DFT results

formula  system  theory  remark  result
Pt_Ta in TaSi2(10-12) (Si-terminated, site depth 0.8 Å)  -  RPBE on rescaled rev-vdW-DF2 geometries  the same calculation in rev-vdW-DF2 missed its lab check on pure metals  substitutional energy of Pt at the Ta site (μ_Pt and μ_Ta from the pure solids) 0.14 eV; energy of segregation from the corresponding site 4.2 Å deep to this site (negative if favorable) -1.46 eV
Ir on Ru's site in amorphous Ru70Ta30  mean over sites  RPBE on r2SCAN geometries  not checked against measurements; a learned potential made the glass  substitution energy with bulk Ir and bulk Ru as reference states -0.41 eV